First-principles data

| Crystal | Symmetry | System | Theory | Result |
|---|---|---|---|---|
| VAu | P21/m | - | r2SCAN | ΔHf 0.0 eV per atom |
| Co2NiCu2 | C2/m | +1% uniaxial strain along [010] | PBEsol | longest Co bond length in the first coordination shell 2.534 angstrom; mean transverse normal strain -0.306 % |